First-principles data

| crystal | case | theory | remark | result |
|---|---|---|---|---|
| clean Si(001)-2×1 | reaction SnH4(g) → SnH3* + H* (dissociative adsorption) at neighbouring atoms of two dimers in one row (bare Ge and bare Ge), 2.36 nm² cell | r2SCAN+rVV10 | not checked against measurements | adsorption energy before reaction (negative if bound) -0.73 eV |
| (101) surface of α-cristobalite SiO$_{2}$ with 4.9 Q³ silanols per nm² | reaction O-Si(OEt)3* + H2O2 → O-Si(OEt)2(OOH)* + EtOH (co-reactant's ligand exchange; following O-H* + Si(OEt)4 → O-Si(OEt)3* + EtOH; the grafted Si is bonded to one O of the surface), 1.63 nm² supercell | RPBE//r2SCAN+rVV10 | not checked against measurements | adsorption energy before reaction (negative if bound) -0.10 eV; reaction energy (from the separated reactants to the separated products) 0.09 eV; reaction energy (from the separated reactants to the separated products, at the best site found) -0.06 eV; reaction energy (from the separated reactants to the adsorbed products, before desorption) -0.10 eV; desorption energy of the gaseous product 0.19 eV |
| HfF$_{4}$ (100) surface | ligand transfer F* + Al(C2H5)3 → C2H5* + AlF(C2H5)2, which hands C2H5 to a top Hf atom (originally bonded to 6 F), 1.52 nm² surface cell | ωB97M-V//r2SCAN+rVV10 | not checked against measurements | adsorption energy before reaction (negative if bound) -1.75 eV; reaction energy (from the separated reactants to the separated products) 0.10 eV; reaction energy (from the separated reactants to the adsorbed products, before desorption) -1.97 eV; desorption energy of the gaseous product 2.07 eV; reaction energy (from the separated reactants to the separated products, in the surface's lowest form found) -0.06 eV |
| bare W(110) | reaction WCl5 → WCl4* + Cl* (dissociative adsorption), 1.13 nm² cell | r2SCAN+rVV10 | not checked against measurements | adsorption energy before reaction (negative if bound) -6.13 eV; reaction energy (from the separated reactants to the product) -6.45 eV; reaction energy (from the separated reactants to the product, at the best site found) -7.04 eV |
| GaF$_{3}$(01$\bar{1}$2) with an extra GaF$_{3}$ formula unit | ligand transfer F* + Si(CH3)4 → CH3* + SiF(CH3)3, which hands CH3 to the added Ga atom (originally bonded to 6 F), 2.01 nm² surface cell | RPBE//r2SCAN+rVV10 | not checked against measurements | adsorption energy before reaction (negative if bound) 0.15 eV; reaction energy (from the separated reactants to the separated products, in the surface's lowest form found) -1.21 eV |
| H-terminated diamond(110) | reaction CH3(g) + H* → CH4(g) (abstraction by a radical) at a surface C atom, 1.07 nm² surface cell | rev-vdW-DF2//r2SCAN+rVV10 | not checked against measurements | adsorption energy before reaction (negative if bound) -0.15 eV; reaction energy (from the separated reactants to the separated products) -0.55 eV; reaction energy (from the separated reactants to the adsorbed products, before desorption) -0.70 eV; desorption energy of the gaseous product 0.15 eV |
| H-passivated InN(000$\bar{1}$) | reaction GaH(g) + H* → GaH2* (insertion in a surface bond) at a surface N atom, θ_H = 0.75 ML, cell area 1.30 nm² | rev-vdW-DF2//r2SCAN+rVV10 | not checked against measurements | adsorption energy before reaction (negative if bound) -1.41 eV; reaction energy (from the separated reactants to the product) -1.24 eV |
| GaN(11$\bar{2}$0) surface without adsorbates | reaction Mg(C5H5)2(g) → MgC5H5* + C5H5* (dissociative adsorption; MgC5H5 goes to the Ga atom and C5H5 to the N atom) at two bonded surface atoms (bare Ga and bare N), 1.14 nm² surface cell | rev-vdW-DF2//r2SCAN+rVV10 | not checked against measurements | adsorption energy before reaction (negative if bound) -1.31 eV |